Computed values

formula	symmetry	case	functional	remark	result
Ba3NiO9Sb2	P-3m1	neutral O vacancy (V_{O}) (next to 1 Ni and 1 Sb), 30-atom cell	r2SCAN+rVV10	-	net spin moment of the cell 4 μB; largest spin moment on one atom 1.702 μB
Cu2PtC6N8H6	P-3m1	neutral Cu vacancy (V_{Cu}), 69-atom cell	DFT (r2SCAN)	-	net spin moment of the cell 1 μB; largest spin moment on one atom 0.193 μB
zircon (O4SiZr)	-	W dopant on a Zr site (W_{Zr}), 1 in 8	DFT (r2SCAN)	-	net spin moment of the cell 2 μB
Ba2TiSnO6	Fm-3m	neutral Ti interstitial, 40-atom cell	DFT (PBEsol)	doubtful: the moment doesn't fit the electron count, so bands are partly filled on this k-mesh	net spin moment of the cell 0.593 μB; largest spin moment on one atom 0.397 μB